Computed values

At the GGA-PBEsol level, SnSr2O4 (I4/mmm) (at the lattice parameters of Sr2MoO4) shows an average distance from each atom to its closest neighbor of 2.113 Å and a mean distance d_avg of the 6 nearest atoms from the Sn site of 1.994 Å. At the GGA-PBE level, ordered Si0.5Ge0.5 (P-6m2) (under uniaxial strain of +1.6% in the [11-20] direction, other dimensions fixed) shows an average distance from each atom to its closest neighbor of 2.425 Å, a shortest Si–neighbor distance in the first coordination shell of 2.396 Å and a maximum first-shell Si–neighbour separation r_max of 2.443 Å. According to GGA-PBE, In4AgNi6Pd (Pmm2) (+2.25% equibiaxial strain in (001), other strain components zero) has an average distance from each atom to its closest neighbor of 2.596 Å, a shortest In–neighbor distance in the first coordination shell of 2.601 Å and a maximum first-shell In–neighbour separation r_max of 3.093 Å. According to GGA-PBE, NbWHfC3 (P3m1) (at the lattice parameters of HfWVC3) has an average distance from each atom to its closest neighbor of 2.185 Å and a mean distance d_avg of the 6 nearest atoms from the Nb site of 2.200 Å. At the GGA-PBEsol level, ordered In0.5Al0.5As (P-4m2) (at the lattice parameters of InAlP2) shows an average distance from each atom to its closest neighbor of 2.420 Å and a mean distance d_avg of the 4 nearest atoms from the As site of 2.456 Å. At the GGA-PBE level, frohbergite (FeTe2) (under uniaxial strain of -3% in the [010] direction, other dimensions fixed) shows an average distance from each atom to its closest neighbor of 2.506 Å, a shortest Te–neighbor distance in the first coordination shell of 2.506 Å and a maximum first-shell Te–neighbour separation r_max of 2.555 Å. At the GGA-PBEsol level, a freestanding sheet of FeMnP2Se6 (remark: doubtful: the run may have ended in a false, metastable or unconverged electronic or spin state) shows an average distance from each atom to its closest neighbor of 2.293 Å and a unit-cell parameter a of 6.181 Å. At the GGA-PBE level, NiCr3O6 (R3) (at the lattice parameters of Ti3NiO6) shows an average distance from each atom to its closest neighbor of 1.997 Å and a mean distance d_avg of the 6 nearest atoms from the Cr site of 2.022 Å.